Computed values

Crystal & Space group & Method & Result \\
\hline
Mg4Se3S & Pm-3m & r2SCAN & Mg root mean square displacement (1D RMSD) at 0 K 0.063 angstrom; Se root mean square displacement (1D RMSD) at 0 K 0.042 angstrom; S root mean square displacement (1D RMSD) at 0 K 0.054 angstrom \\
1T-PtSe2 & P-3m1 & r2SCAN+rVV10 & Pt root mean square displacement (1D RMSD) at 0 K 0.029 angstrom; Se root mean square displacement (1D RMSD) at 0 K 0.039 angstrom \\
triclinic CaRuO4 & P-1 & r2SCAN & Ca root mean square displacement (1D RMSD) at 0 K 0.050 angstrom; Ru root mean square displacement (1D RMSD) at 0 K 0.035 angstrom; O root mean square displacement (1D RMSD) at 0 K 0.060 angstrom \\
CaLaAsTe & R3m & r2SCAN+rVV10 & Ca root mean square displacement (1D RMSD) at 0 K 0.053 angstrom; La root mean square displacement (1D RMSD) at 0 K 0.036 angstrom; As root mean square displacement (1D RMSD) at 0 K 0.043 angstrom; Te root mean square displacement (1D RMSD) at 0 K 0.039 angstrom \\
cubic TiFeRhAl & F-43m & r2SCAN & Ti root mean square displacement (1D RMSD) at 0 K 0.038 angstrom; Fe root mean square displacement (1D RMSD) at 0 K 0.037 angstrom; Rh root mean square displacement (1D RMSD) at 0 K 0.031 angstrom; Al root mean square displacement (1D RMSD) at 0 K 0.046 angstrom \\
monoclinic Ca4VF10 & C2/m & r2SCAN+U & Ca root mean square displacement (1D RMSD) at 0 K 0.046 angstrom; V root mean square displacement (1D RMSD) at 0 K 0.044 angstrom; F root mean square displacement (1D RMSD) at 0 K 0.061 angstrom \\
tetragonal Ag2CdGeS4 & I-42m & r2SCAN & Ag root mean square displacement (1D RMSD) at 0 K 0.058 angstrom; Cd root mean square displacement (1D RMSD) at 0 K 0.048 angstrom; Ge root mean square displacement (1D RMSD) at 0 K 0.042 angstrom; S root mean square displacement (1D RMSD) at 0 K 0.055 angstrom \\
monoclinic PdSe2 & - & r2SCAN & Pd root mean square displacement (1D RMSD) at 0 K 0.038 angstrom; Se root mean square displacement (1D RMSD) at 0 K 0.041 angstrom \\
monoclinic BaMnSiSe4 & P2_1/m & r2SCAN+rVV10 & Ba root mean square displacement (1D RMSD) at 0 K 0.043 angstrom; Mn root mean square displacement (1D RMSD) at 0 K 0.055 angstrom; Si root mean square displacement (1D RMSD) at 0 K 0.049 angstrom; Se root mean square displacement (1D RMSD) at 0 K 0.048 angstrom \\
tetragonal BaRh2B2 & I4/mmm & r2SCAN & Ba root mean square displacement (1D RMSD) at 0 K 0.039 angstrom; Rh root mean square displacement (1D RMSD) at 0 K 0.033 angstrom; B root mean square displacement (1D RMSD) at 0 K 0.061 angstrom \\
tetragonal FeAu & P4/mmm & r2SCAN & Fe root mean square displacement (1D RMSD) at 0 K 0.046 angstrom; Au root mean square displacement (1D RMSD) at 0 K 0.033 angstrom \\
VO2 & Pnma & r2SCAN+U & V root mean square displacement (1D RMSD) at 0 K 0.038 angstrom; O root mean square displacement (1D RMSD) at 0 K 0.061 angstrom \\
double perovskite Ba2YOsO6 & - & r2SCAN & Ba root mean square displacement (1D RMSD) at 0 K 0.037 angstrom; Y root mean square displacement (1D RMSD) at 0 K 0.032 angstrom; Os root mean square displacement (1D RMSD) at 0 K 0.025 angstrom; O root mean square displacement (1D RMSD) at 0 K 0.061 angstrom \\
I-Cu2MoS4 & - & r2SCAN+rVV10 & Cu root mean square displacement (1D RMSD) at 0 K 0.050 angstrom; Mo root mean square displacement (1D RMSD) at 0 K 0.036 angstrom; S root mean square displacement (1D RMSD) at 0 K 0.054 angstrom \\
NaCl-type HoSe & - & r2SCAN & Ho root mean square displacement (1D RMSD) at 0 K 0.038 angstrom; Se root mean square displacement (1D RMSD) at 0 K 0.040 angstrom \\
triclinic Mg7NiSi4O16 & P-1 & r2SCAN+U & Mg root mean square displacement (1D RMSD) at 0 K 0.050 angstrom; Ni root mean square displacement (1D RMSD) at 0 K 0.039 angstrom; Si root mean square displacement (1D RMSD) at 0 K 0.040 angstrom; O root mean square displacement (1D RMSD) at 0 K 0.052 angstrom \\
monoclinic La3Os2O10 & C2/m & r2SCAN & La root mean square displacement (1D RMSD) at 0 K 0.035 angstrom; Os root mean square displacement (1D RMSD) at 0 K 0.026 angstrom; O root mean square displacement (1D RMSD) at 0 K 0.056 angstrom \\
rhombohedral ScAlO3 & R-3 & r2SCAN & Sc root mean square displacement (1D RMSD) at 0 K 0.040 angstrom; Al root mean square displacement (1D RMSD) at 0 K 0.043 angstrom; O root mean square displacement (1D RMSD) at 0 K 0.051 angstrom \\
cubic AgCr2Se4 & Fd-3m & r2SCAN & Ag root mean square displacement (1D RMSD) at 0 K 0.044 angstrom; Cr root mean square displacement (1D RMSD) at 0 K 0.045 angstrom; Se root mean square displacement (1D RMSD) at 0 K 0.042 angstrom \\
BaMgO2 & Cmcm & r2SCAN & Ba root mean square displacement (1D RMSD) at 0 K 0.037 angstrom; Mg root mean square displacement (1D RMSD) at 0 K 0.048 angstrom; O root mean square displacement (1D RMSD) at 0 K 0.062 angstrom \\
monoclinic Cu2(AsO4)Cl & P2_1/m & r2SCAN & Cu root mean square displacement (1D RMSD) at 0 K 0.045 angstrom; As root mean square displacement (1D RMSD) at 0 K 0.036 angstrom; O root mean square displacement (1D RMSD) at 0 K 0.061 angstrom; Cl root mean square displacement (1D RMSD) at 0 K 0.055 angstrom \\
KLiYF5 & P21/c & r2SCAN & K root mean square displacement (1D RMSD) at 0 K 0.059 angstrom; Li root mean square displacement (1D RMSD) at 0 K 0.084 angstrom; Y root mean square displacement (1D RMSD) at 0 K 0.036 angstrom; F root mean square displacement (1D RMSD) at 0 K 0.065 angstrom \\
rhombohedral AlSiP & R3m & r2SCAN & Al root mean square displacement (1D RMSD) at 0 K 0.051 angstrom; Si root mean square displacement (1D RMSD) at 0 K 0.049 angstrom; P root mean square displacement (1D RMSD) at 0 K 0.048 angstrom \\
orthorhombic SrIrO4 & Pbcm & r2SCAN & Sr root mean square displacement (1D RMSD) at 0 K 0.040 angstrom; Ir root mean square displacement (1D RMSD) at 0 K 0.026 angstrom; O root mean square displacement (1D RMSD) at 0 K 0.056 angstrom \\